According to r²SCAN, the (010) surface of Si2GeSn (Fmm2) (4.8 Å film, hydrogen-capped) has a surface formation energy with respect to the bulk and H2 molecules of 0.298 J/m^2. According to HSE, a neutral Nb monovacancy in NbVP (P31m, No. 157) (supercell of 27 atoms) has a density of states within about 0.4 eV of the Fermi energy of 0.539 states/eV per atom. At the r²SCAN level, substitutional Pd on the Rh site (site 1 of 3) in Sc2Ir3Rh3B4 (P2/m, No. 10) (1 of 6 replaced) shows a cell parameter a of 5.328 Å, a lattice parameter b of 3.087 Å, a lattice constant c of 9.321 Å, an average distance from the dopant site to its 4 nearest neighbors of 2.221 Å and a change in cell volume per atom of 0.530 %. According to HSE, the (001) surface of potassium dioxodithiomolybdate (C2/c, No. 15) (12.3 Å thick) has a theoretical bandgap energy of 3.29 eV. According to HSE, Ge2As2Te5 (P-3m1, No. 164) has a theoretical largest energy gap near the Fermi level of 0.510 eV and a theoretical energy gap between occupied and unoccupied states of 0.510 eV. When Al (Fm-3m) is measured, the band gap is 0 eV (a metal, no gap). At the LDA level, alpha-aluminium shows a theoretical bandgap energy of 0.00 eV. At the GGA-PBEsol level, a neutral C monovacancy (site 3 of 5) in Zr2Ta2WC5 (Cm, No. 8) (supercell of 30 atoms) shows a density of states within about 0.4 eV of the Fermi energy of 0.312 states/eV per atom. At the HSE level, Zn6S2Te3Se (P1, No. 1) shows an energy of mixing ΔE_mix (reference states: Zn3SSe2 and Zn3STe2, both in space group Cc) of 7.584 meV atom⁻¹.